the gas-phase reaction RhCp(CO)2 → Rh(CO)2 + Cp / CCSD(T)//PBE0-D3(BJ) (remark: not checked against measurements) / molar reaction enthalpy at 298 K: 394.9 kJ mol⁻¹
the gas-phase oxidative addition Ni(PF3)3 + Si2H6 → Ni(SiH3)2(PF3)3 / PW6B95-D3(BJ)//ωB97X-D3(BJ) (remark: the same calculation in ωB97M-V missed its lab check on transition metals' reaction enthalpies) / ΔH of reaction at 298 K: -64.6 kJ mol⁻¹
gas-phase reaction Cu(hfac)2 → Cu(CF3C(O)CHCO)(hfac) + CF3, hfac: hexafluoroacetylacetonate / rev-vdW-DF2//PBE0-D3(BJ) (remark: not checked against measurements) / molar reaction enthalpy at 298 K: 269.7 kJ mol⁻¹
the gas-phase reaction Hhfac → CF3CCC(CF3)O + H2O, Hhfac: hexafluoroacetylacetone (enol), hfac: hexafluoroacetylacetonate / ωB97M-V//PBE0-D3(BJ) (remark: not checked against measurements) / molar reaction enthalpy at 298 K: 207.6 kJ mol⁻¹
abstraction reaction SiHCl3 + CF3 → SiCl3 + CHF3 in the gas phase / PBE0-D3(BJ)//ωB97X-D3(BJ) / ΔH of reaction at 298 K: -60.2 kJ mol⁻¹
gas-phase reaction SiCl3OC(CH3)(CHC(CH3)(O)) → CH3C(O)CHCCH2 + SiCl3OH / ωB97M-V//PBE0-D3(BJ) (remark: not checked against measurements) / molar reaction enthalpy at 298 K: 128.2 kJ mol⁻¹
gas-phase reaction RhCl3 + H2 → RhHCl2 + HCl / CCSD(T)//PBE0-D3(BJ) (remark: not checked against measurements; a ground state's spin is unsure; a large T1 diagnostic; the program warned about an electronic state) / enthalpy change of the reaction at 298 K: 3.7 kJ mol⁻¹
the gas-phase reaction Mo(thd)3 + NH3 → Mo(NH2)(thd)2 + Hthd, thd: 2,2,6,6-tetramethyl-3,5-heptanedionato / r2SCAN-D4//PBE0-D3(BJ) (remark: not checked against measurements) / enthalpy change of the reaction at 298 K: 170.7 kJ mol⁻¹